[RPBE on r2SCAN geometries] (-111) surface of monoclinic HfO2, originally clean, then dosed with 0.8 HBr per nm², recoil ejection of H from the surface, H recoil perpendicular to and away from the surface, site 0.39 Å below the outermost atom, 1 H–O surface bond, cell area 1.31 nm², 0 K (remark: not checked against measurements): neutral H removal energy at frozen geometry = 4.86 eV